crystal & space group & system & theory & result \\
\hline
Ti4SiC3 (01-18) & R-3m & - & DFT (r2SCAN) & work function Φ 3.84 eV \\
MoAs2Te2 & R-3m & - & hybrid DFT (HSE06) & calculated smallest valence-to-conduction band separation at the same k-point 1.41 eV \\
LiCu3Bi8Te2 & R3m & - & r²SCAN+rVV10 & bulk modulus B_0 37 GPa \\
Cs4TlZr7Ti4Nb7O42 & P1 & - & r²SCANh & ion-clamped dielectric constant 3.50; wavenumber of the lowest optical phonon at the Γ point 23 cm-1; highest zone-centre phonon wavenumber with the longitudinal-optical (LO) correction 974 cm-1 \\
LuPtSn & F-43m & - & DFT (r2SCAN) & ⟨ε_2^inter⟩ (λ = 800–2500 nm) 11.7; average C_abs/V of a small sphere in water (λ = 700–1350 nm) 16.1 μm² per μm³; average C_abs/V of a small sphere in water (λ = 400–700 nm) 9.7 μm² per μm³ \\
CaPb4Te5 & C2/m & - & a fit to the RPA's screening (on r²SCAN's bands) & inverse screening radius 1.14 Å⁻¹ \\
Nb5C4N & P-6m2 & - & DFT (r2SCAN) & magnetization M 0.00 μ_B/atom \\
Ba6PdTi2O11 & Immm & - & DFT (r2SCAN) & density 6.24 g cm⁻³; formation energy with respect to competing phases 14 meV/atom; cohesive energy per atom 5.79 eV atom⁻¹ \\
MgRu & P4/mmm & spin-unpolarized & DFT (r2SCAN) & density 6.82 g cm⁻³; cohesive energy per atom 3.75 eV atom⁻¹; density of states at the Fermi energy 1.408 per eV per atom \\
TeSe & P4/nmm & wavelength: 633, thickness: 10 & r²SCAN, from the optical spectrum & free-carrier plasma energy 5.43 eV \\
K2SiS4 & C2/c & - & hybrid DFT (HSE06) & calculated bandgap 3.91 eV \\
Nd2BiO2 & Cmce & - & r²SCAN+rVV10 & bulk modulus B_0 63 GPa \\